Computed values

| compound | system | functional | remark | result |
|---|---|---|---|---|
| bare Cu2O(111) | reaction Cu* + Hhfac(g) → Cu vacancy holding 1 H + Cu(hfac)(g) at a top Cu atom (originally bonded to 1 O), 1.24 nm² cell | RPBE//r²SCAN+rVV10 | r2SCAN+rVV10 missed its lab check on which materials etch; its electronic state is in doubt | energy change of the overall reaction per etched atom 0.89 eV |
| bare Ru(0001) | reaction HfCl4 → HfCl3* + Cl* at a full inhibitor layer of bis(dimethylamino)dimethylsilane (bound by SiMe2(NMe2)2 → SiC6H17N2* + ½ H2; 1.9 per nm²), less one molecule per cell,, 1.57 nm² cell | rev-vdW-DF2//r²SCAN+rVV10 | not checked against measurements | ΔE‡ relative to the separated reactants -2.40 eV; activation energy Ea referenced to the adsorbed state 0.23 eV; transition-state energy difference between the inhibited and uninhibited surfaces (inhibited − uninhibited, each at its best site) -0.08 eV; energy of the adsorbed products relative to the separated reactants -2.46 eV |
| (Y, V) co-doped rutile TiO2 with 1 Y and 1 V on Ti sites in 8 formula units | lowest arrangement found, stress-free, space group Cm | r²SCAN+rVV10 | not checked against measurements; functionals give different forms of the rutile cell | average bond length dav of Ti 1.921 angstrom; shortest Ti–X bond (X = any bonded atom) 1.814 angstrom; ECoN(Ti) 5.2; maximum atomic displacement of Ti relative to its ideal position 0.36 angstrom; average bond length dav of Y 2.211 angstrom; shortest Y–X bond (X = any bonded atom) 2.183 angstrom |
| amorphous InGaZnO_x (In/Ga/Zn molar ratio 4/2/3) | H atom (of a hydroxyl; nearest O at 0.994 and 1.71 Å; its O has Zn at 2.09 Å (which has 5 O), In at 2.18 Å (6 O), In at 2.34 Å (6 O)) at interstitial H (charge +1; as a hydroxyl; nearest metals Zn at 2.3 Å, In at 2.6 Å, In at 2.6 Å, Zn at 2.6 Å and In at 3.0 Å) | HSE06 on r²SCAN geometries | such values missed their lab check, which had only other elements; a learned potential made the glass; the structure isn't a minimum in HSE06; includes a lasting rearrangement of the glass | C_Q (e²qQ/h) of ²H 0.208 MHz; electric field gradient asymmetry parameter 0.06 |